Task: estimate the ωB97X-D3(BJ) result for gaseous AsF5⁻ (doublet, anion of: arsenic pentafluoride).
Answer: min. As-F distance (centre to ligand) 1.729 Å, longest As(center)–F(ligand) distance 1.808 Å, F-As-F bond angle (min.) 90 deg and largest fluorine–arsenic–fluorine bond angle 179 deg